crystal; case; theory; remark; log10 of the net rate per site in s⁻¹, ignoring competing reactions (150 °C); log10 of the net rate per site in s⁻¹, ignoring competing reactions (250 °C); log10 of the net rate per site in s⁻¹, ignoring competing reactions (350 °C)
amorphous SiO2 surface with an OH density of 4.1 nm⁻²; "reaction Ru(tmm)(CO)3 → Ru(tmm)(CO)2* + CO (Ru(tmm)(CO)3 = tricarbonyl(trimethylenemethane)ruthenium) at a full inhibitor layer of 2,2,6,6-tetramethyl-3,5-heptanedione (enol) (bound by Hthd + OH* → C11H19O2* + H2O; 1.4 per nm²), in-plane cell area 1.45 nm², pressure of the gas 10 Pa"; transition-state theory on rev-vdW-DF2//r2SCAN+rVV10; "not checked against measurements; an unconfirmed saddle; one patch of a glass that a learned potential made; the reference layer relaxed to a lower form; the separated products may be too high; the slab has a lower form; with estimated vibrations"; -24.8; -20.4; -17.4